First-principles data

## CCHCHCHCCHO adsorbed on Ir(211)
r2SCAN+rVV10//rev-vdW-DF2 results
remark: the same calculation in rev-vdW-DF2 missed its lab check
formation energy referenced to gas-phase CH4, H2O and H2: 6.16 eV